Calculated properties

| formula | space group | system | theory | remark | result |
|---|---|---|---|---|---|
| Ni1 Pt2 W1 | I4/mmm | - | DFT-PBEsol | - | resistivity times mean free path, ρλ (mean over directions) 11.42 10⁻¹⁶ Ω m²; resistivity times mean free path, ρλ (in the basal plane) 9.606 10⁻¹⁶ Ω m²; resistivity times mean free path, ρλ (along c) 18.38 10⁻¹⁶ Ω m²; Poisson's ratio (Hill average) 0.315; longitudinal speed of sound in a polycrystal 5.037 km/s; transverse speed of sound in a polycrystal 2.616 km/s |
| Hf1 N1 Nb1 Si1 | R3m | - | DFT-PBEsol | - | resistivity times mean free path, ρλ (mean over directions) 15.97 10⁻¹⁶ Ω m²; resistivity times mean free path, ρλ (in the basal plane) 14.58 10⁻¹⁶ Ω m²; resistivity times mean free path, ρλ (along c) 19.71 10⁻¹⁶ Ω m²; Poisson's ratio (Hill average) 0.358; longitudinal speed of sound in a polycrystal 5.456 km/s; transverse speed of sound in a polycrystal 2.568 km/s |
| Au2 Mo1 Ni1 | P4mm | - | DFT-PBEsol | - | resistivity times mean free path, ρλ (mean over directions) 9.219 10⁻¹⁶ Ω m²; resistivity times mean free path, ρλ (in the basal plane) 8.105 10⁻¹⁶ Ω m²; resistivity times mean free path, ρλ (along c) 12.71 10⁻¹⁶ Ω m²; Poisson's ratio (Hill average) 0.364; longitudinal speed of sound in a polycrystal 4.373 km/s; transverse speed of sound in a polycrystal 2.021 km/s |
| Ba1 Mg1 Sr2 | P4mm | - | DFT-PBEsol | - | resistivity times mean free path, ρλ (mean over directions) 28.72 10⁻¹⁶ Ω m²; resistivity times mean free path, ρλ (in the basal plane) 27.31 10⁻¹⁶ Ω m²; resistivity times mean free path, ρλ (along c) 32.01 10⁻¹⁶ Ω m²; Poisson's ratio (Hill average) 0.247; longitudinal speed of sound in a polycrystal 2.894 km/s; transverse speed of sound in a polycrystal 1.677 km/s |
| Mg1 Ni2 Zr1 | P4/mmm | - | DFT-PBEsol | - | resistivity times mean free path, ρλ (mean over directions) 8.996 10⁻¹⁶ Ω m²; resistivity times mean free path, ρλ (in the basal plane) 9.664 10⁻¹⁶ Ω m²; resistivity times mean free path, ρλ (along c) 7.903 10⁻¹⁶ Ω m²; Poisson's ratio (Hill average) 0.296; longitudinal speed of sound in a polycrystal 4.985 km/s; transverse speed of sound in a polycrystal 2.682 km/s |
| Hf1 N1 Zr1 | P3m1 | - | DFT-PBEsol | - | resistivity times mean free path, ρλ (mean over directions) 9.946 10⁻¹⁶ Ω m²; resistivity times mean free path, ρλ (in the basal plane) 10.72 10⁻¹⁶ Ω m²; resistivity times mean free path, ρλ (along c) 8.694 10⁻¹⁶ Ω m²; Poisson's ratio (Hill average) 0.340; longitudinal speed of sound in a polycrystal 4.986 km/s; transverse speed of sound in a polycrystal 2.457 km/s |
| beta-lithium aluminide | - | (110)-plane biaxial strain: +2.25% | DFT-r2SCAN | doubtful: the differences between the cells may be largely numerical noise or rounding | resistivity times mean free path, ρλ (mean over directions) 40.91 10⁻¹⁶ Ω m² |
| Ga1 Ir2 Ti1 | I4/mmm | - | DFT-PBEsol | - | resistivity times mean free path, ρλ (mean over directions) 14.06 10⁻¹⁶ Ω m²; resistivity times mean free path, ρλ (in the basal plane) 64.62 10⁻¹⁶ Ω m²; resistivity times mean free path, ρλ (along c) 5.482 10⁻¹⁶ Ω m²; Poisson's ratio (Hill average) 0.307; longitudinal speed of sound in a polycrystal 5.246 km/s; transverse speed of sound in a polycrystal 2.770 km/s |
| Ni1 Ta1 | P4/nmm | - | DFT-PBEsol | - | resistivity times mean free path, ρλ (mean over directions) 10.20 10⁻¹⁶ Ω m²; resistivity times mean free path, ρλ (in the basal plane) 9.060 10⁻¹⁶ Ω m²; resistivity times mean free path, ρλ (along c) 13.61 10⁻¹⁶ Ω m²; Poisson's ratio (Hill average) 0.332; longitudinal speed of sound in a polycrystal 4.949 km/s; transverse speed of sound in a polycrystal 2.480 km/s |
| Al2 Pt1 Rh1 | I4/mmm | - | DFT-PBEsol | - | resistivity times mean free path, ρλ (mean over directions) 11.26 10⁻¹⁶ Ω m²; resistivity times mean free path, ρλ (in the basal plane) 17.89 10⁻¹⁶ Ω m²; resistivity times mean free path, ρλ (along c) 6.466 10⁻¹⁶ Ω m²; Poisson's ratio (Hill average) 0.317; longitudinal speed of sound in a polycrystal 5.529 km/s; transverse speed of sound in a polycrystal 2.865 km/s |
| Sr2MgZn | R3m | - | DFT-PBEsol | - | resistivity times mean free path, ρλ (mean over directions) 16.71 10⁻¹⁶ Ω m²; resistivity times mean free path, ρλ (in the basal plane) 15.52 10⁻¹⁶ Ω m²; resistivity times mean free path, ρλ (along c) 19.73 10⁻¹⁶ Ω m²; Poisson's ratio (Hill average) 0.379; longitudinal speed of sound in a polycrystal 2.801 km/s; transverse speed of sound in a polycrystal 1.236 km/s |
| Cd1 Cu1 Y1 | I4mm | - | DFT-PBEsol | - | resistivity times mean free path, ρλ (mean over directions) 11.25 10⁻¹⁶ Ω m²; resistivity times mean free path, ρλ (in the basal plane) 10.83 10⁻¹⁶ Ω m²; resistivity times mean free path, ρλ (along c) 12.20 10⁻¹⁶ Ω m²; Poisson's ratio (Hill average) 0.336; longitudinal speed of sound in a polycrystal 3.918 km/s; transverse speed of sound in a polycrystal 1.948 km/s |
| Al1 Pd2 Zn1 | P4/mmm | - | DFT-PBEsol | - | resistivity times mean free path, ρλ (mean over directions) 8.310 10⁻¹⁶ Ω m²; resistivity times mean free path, ρλ (in the basal plane) 8.292 10⁻¹⁶ Ω m²; resistivity times mean free path, ρλ (along c) 8.347 10⁻¹⁶ Ω m²; Poisson's ratio (Hill average) 0.397 |
| Ga2 Sc1 Zn1 | R-3m | - | DFT-PBEsol | - | resistivity times mean free path, ρλ (mean over directions) 16.41 10⁻¹⁶ Ω m²; resistivity times mean free path, ρλ (in the basal plane) 18.34 10⁻¹⁶ Ω m²; resistivity times mean free path, ρλ (along c) 13.55 10⁻¹⁶ Ω m²; Poisson's ratio (Hill average) 0.268; longitudinal speed of sound in a polycrystal 4.869 km/s; transverse speed of sound in a polycrystal 2.743 km/s |
| Mg1 Pd1 Zn2 | P4/mmm | - | DFT-PBEsol | - | resistivity times mean free path, ρλ (mean over directions) 8.201 10⁻¹⁶ Ω m²; resistivity times mean free path, ρλ (in the basal plane) 7.616 10⁻¹⁶ Ω m²; resistivity times mean free path, ρλ (along c) 9.691 10⁻¹⁶ Ω m²; Poisson's ratio (Hill average) 0.345 |
| Ag1 C2 Pd1 | R-3m | - | DFT-PBEsol | - | resistivity times mean free path, ρλ (mean over directions) 12.32 10⁻¹⁶ Ω m²; resistivity times mean free path, ρλ (in the basal plane) 10.97 10⁻¹⁶ Ω m²; resistivity times mean free path, ρλ (along c) 16.36 10⁻¹⁶ Ω m²; Poisson's ratio (Hill average) 0.411; longitudinal speed of sound in a polycrystal 5.114 km/s; transverse speed of sound in a polycrystal 1.984 km/s |